- SrLaGe4 (I-4m2, no. 119): DFT-r2SCAN density of states within about 0.2 eV of the Fermi energy 0.337 states/eV per atom, free-carrier plasma energy averaged over all directions 3.552 eV, basal-plane Drude plasma energy ħω_p 3.694 eV, Drude plasma energy ħω_p along the c axis 3.249 eV, direction-averaged resistivity scaling figure of merit (ρ_0λ) 24.31 10⁻¹⁶ Ω m², ρ_0λ within the basal plane 23.48 10⁻¹⁶ Ω m²
- ZnGa3Y4 (Imm2): v2-sregTM density of states within about 0.2 eV of the Fermi energy 0.740 states/eV per atom
- MgPt2Ga (P4/mmm, no. 123): N12-SX density of states within about 0.2 eV of the Fermi energy 0.189 states/eV per atom
- HfCoNiSi3 (R3m, no. 160), at 6 GPa: r2SCAN+rVV10 density of states within about 0.2 eV of the Fermi energy 0.311 states/eV per atom